Computed values

Heusler MnFe2Si was studied in PBEsol+DMFT, where its largest persistent d-electron local moment in the paramagnet equals 2.664 Bohr magnetons and its maximum instantaneous local moment of a d shell equals 3.009 Bohr magnetons. Within DFT-PBEsol, a neutral missing Te atom (VTe) (site 1 of 2) in HgZnTe2 (Pna2_1) (32-site supercell) is found to have a calculated largest spacing between adjacent energy levels near the Fermi level of 0.685 eV and a calculated HOMO-LUMO gap of 0.685 eV. Within DFT-PBEsol, LuLi2Ag3 (P-3m1) is found to have a D(E) averaged from about 0.4 eV below to about 0.4 eV above EF of 0.474 states/eV per atom, a Hill-averaged shear modulus GH of 19.59 GPa, a Hill Young's modulus EH of 52.92 GPa, a max. Γ phonon freq. (computed cell) of 368.1 cm-1, a Poisson's ratio (Hill) of 0.351 and an aggregate compressional wave velocity VP of 3.263 km s⁻¹. Within DFT-PBEsol, an Y dopant on a La site (YLa) (site 1 of 2) in La2CoSi (R3m) (site fraction 1/14) is found to have a D(E) averaged from about 0.4 eV below to about 0.4 eV above EF of 1.213 states/eV per atom. Within hybrid DFT (HSE06), ScZrRuAg (110) (P4mm) (6.7 Å thick film) is found to have a work function Φ of 4.0 eV. Within DFT (r2SCAN), the (100) surface of Sc2Co2Si (Immm) (7.5 Å film) is found to have a D(E) averaged from about 0.2 eV below to about 0.2 eV above EF of 0.885 states/eV per atom. Within hybrid DFT (HSE06), Sc6PtTe2 (10-10) (P-62m) (13.4 Å thick film) (remark: doubtful: it includes the strain energy of another functional's geometry) is found to have a specific surface energy of 0.8 J m-2. thortveitite-type Zn2V2O7 was studied in DFT-PBEsol, where its max. Γ phonon freq. (computed cell) equals 896.7 cm-1. Within DFT-PBEsol, Y3AgAl3Ge2 (P-62m) is found to have a lowest optical phonon frequency at Γ (imaginary shown as negative) of 93.66 cm-1. Within vdW-DF-cx, Fe8Si (I4/mmm) is found to have a D(E) averaged from about 0.2 eV below to about 0.2 eV above EF of 1.335 states/eV per atom, a spin polarization around the Fermi energy of 5.23 % and a largest local spin magnetic moment μ_spin of 0.838 Bohr magnetons. Within DFT (r2SCAN), a film, in (100) orientation, of RbMgAgTe2 (≈9 Å thick, Te → S substitution at the outermost Te sites) is found to have an electron affinity (EA) of 2.4 eV. A neutral Al vacancy in Ti2AlC (R-3m) (28-atom cell) was studied in hybrid DFT (HSE06), where its D(E) averaged from about 0.4 eV below to about 0.4 eV above EF equals 0.338 states/eV per atom. Within MS0, Cs2LiCdF6 (Fm-3m) is found to have a D(E) averaged from about 0.4 eV below to about 0.4 eV above EF of 0.717 states/eV per atom. A neutral As-on-Se antisite (AsSe) in a sheet of Te2As2Se (60-site supercell) was studied in hybrid DFT (HSE06) (remark: doubtful: the k-mesh, or the interpolation on it, may be too coarse), where its work function Φ equals 5.4 eV. Within hybrid DFT (HSE06), FePt4Pd (110) (P4/mmm) (3.9 Å thick film) (remark: doubtful: it includes the strain energy of another functional's geometry) is found to have a specific surface energy of 2.0 J m-2. PdCu3Ga3 (0001) (P6_3/m) (10.4 Å thick film) was studied in DFT (r2SCAN), where its work function Φ equals 4.7 eV.